First-principles data

Calculations on CsLiSi2Te3 in R3c with r2SCAN meta-GGA yield a density of 3.83 g/cm³, an energy above competing phases of 293 meV/atom and a cohesive energy of 3.01 eV/atom.
With r2SCAN+U, we obtain for WTiLiO₄ in P4₁22 a density of 6.38 g/cm³.
Calculations on V₂AlO₆ in P4₂/mnm with r2SCAN meta-GGA yield a density of 4.42 g/cm³, an energy above competing phases of 67 meV/atom and a cohesive energy of 6.05 eV/atom.
Calculations on SnGa₂ZnN₄ in Pc with r2SCAN meta-GGA yield a density of 6.37 g/cm³, an energy above competing phases of 5 meV/atom and a cohesive energy of 4.06 eV/atom.
Calculations on KAcTe2 in P63/mmc with r2SCAN+rVV10 yield a density of 5.27 g/cm³, an energy above competing phases of 14 meV/atom and a cohesive energy of 4.19 eV/atom.
With r2SCAN meta-GGA, we obtain for BeB₇P₈ in F4̄3m a density of 2.87 g/cm³, an energy above competing phases of 82 meV/atom, a cohesive energy of 5.03 eV/atom and a states at Fermi level of 0.16 per eV per atom.
With r2SCAN+rVV10, we obtain for PbSr₃SeS₃ in P4/nmm a density of 4.83 g/cm³, an energy above competing phases of 10 meV/atom and a cohesive energy of 4.63 eV/atom.
With rev-vdW-DF2, we obtain for SnLi₃Ge₂ in Cmmm a density of 4.53 g/cm³, an energy above competing phases of 23 meV/atom and a states at Fermi level of 0.31 per eV per atom.
With r2SCAN meta-GGA, we obtain for L11 AgPt in R3̄m a density of 15.70 g/cm³, an energy above competing phases of -26 meV/atom, a cohesive energy of 4.36 eV/atom and a states at Fermi level of 0.39 per eV per atom.
Calculations on NiO₂ in C2/m with r2SCAN+U+rVV10 yield a density of 5.75 g/cm³ and an energy above competing phases of 207 meV/atom.
Calculations on BeZrP₂ in I4̄2d with r2SCAN meta-GGA yield a density of 3.28 g/cm³, an energy above competing phases of 435 meV/atom and a cohesive energy of 4.59 eV/atom.
With r2SCAN meta-GGA, we obtain for AlCo₂Ge₂ in P3̄m1 a density of 7.29 g/cm³, an energy above competing phases of 82 meV/atom, a cohesive energy of 4.32 eV/atom and a states at Fermi level of 0.34 per eV per atom.
Calculations on AuBa₂P in I4₁/amd with r2SCAN+rVV10 yield a density of 5.80 g/cm³, an energy above competing phases of 121 meV/atom and a cohesive energy of 3.91 eV/atom.
With r2SCAN meta-GGA, we obtain for La2TiIr4Si3 in P-4m2 a density of 10.89 g/cm³, a cohesive energy of 6.58 eV/atom and a states at Fermi level of 0.47 per eV per atom.
With r2SCAN meta-GGA, we obtain for Co₅Ge₃ in P6̄2m a density of 8.58 g/cm³, a cohesive energy of 4.39 eV/atom and a states at Fermi level of 0.64 per eV per atom.
With r2SCAN meta-GGA, we obtain for ScTlO₃ in R3c a density of 7.68 g/cm³, an energy above competing phases of 47 meV/atom and a cohesive energy of 5.18 eV/atom.